Simulation summary

Within a mean-field microkinetic model on optB88-vdW//rev-vdW-DF2 (worse than guessing on published processes), thermal ALD of PtSi on Si-terminated PtSi(011) (b < a < c setting) using Pt(CH2CHCH2)2 followed by Si3H8 (doses: 10 Pa for 2 s then 100 Pa for 10 s, with 5 s purges) (remark: this model missed its lab check; growth from the precursor alone may be false; the model has no sink for the precursor's carbon, so any that stays limits growth; saturation is unsure, as dense layers rebuild the surface; no growth of PtSi, with solid C favoured; that may be false, as this functional puts deposition too far uphill; not yet steady; a gap in growth may be false, as a full layer can jam in the model) is found to have a net Pt deposition per ALD cycle at 200 °C of 0.0051 atoms/nm², a net Si deposition per ALD cycle at 200 °C of 0.0051 atoms/nm², a net Pt deposition per ALD cycle at 400 °C of 0.046 atoms/nm² and a net Si deposition per ALD cycle at 400 °C of 0.046 atoms/nm².